Compound & System & Functional & Remark & Log10 of the net rate per site in s⁻¹, ignoring competing reactions (150 °C) & Log10 of the net rate per site in s⁻¹, ignoring competing reactions (250 °C) & Log10 of the net rate per site in s⁻¹, ignoring competing reactions (350 °C) \\
\hline
amorphous SiO$_2$ with 4.1 OH/nm² & reaction O-H* + HfCl4 → O-HfCl3* + HCl at a full inhibitor layer of dichlorodimethylsilane (bound by SiMe2Cl2 + H* → SiC2H6Cl* + HCl; 2.8 per nm²), less one molecule per cell,, 1.45 nm² cell, gas at 10 Pa & transition-state theory on r²SCAN+rVV10 & not checked against measurements; one patch of a glass that a learned potential made; the slab has a lower form; with estimated vibrations & 2.0 & 1.5 & 1.2 \\